compound; space group; case; functional; remark; enthalpy of solution from the pure element [eV]
orthorhombic RuSrO3; -; Mn in dilute solid solution; DFT-r2SCAN; "it replaces Ru; with a chemical potential of -1.27 eV for the replaced atom"; -3.95
L12 Mn3Ge; Pm-3m; dilute La solute; DFT-r2SCAN; "it replaces Mn; with a chemical potential of -0.05 eV for the replaced atom"; 2.09
ZrAl8C7; R-3m; dilute Co solute; DFT-r2SCAN; "it replaces Al; with a chemical potential of -0.39 eV for the replaced atom"; 1.79
stannite ZnCu2GeTe4; -; As in dilute solid solution; r2SCAN+rVV10; "it replaces Te; with a chemical potential of -0.14 eV for the replaced atom"; 0.34